Calculated properties

[PBEsol on HSE06 geometries] w-AlN, strontium-on-aluminum substitution (SrAl), charge +2, spin 3/2, about Cs symmetry, nucleus: Al with 4 N at 1.84 to 1.91 Å, 1.91 Å from the atom with the most spin, mean of 4 alike (remark: the ground state is unsure; the sign means little, as η is near 1): quadrupole coupling constant CQ(²⁷Al) = -5.68 MHz